Simulation summary

Mn₅Al(100) slab (Cmmm), 3.9 Å film by HSE06 (remark: doubtful) → work function 4.4 eV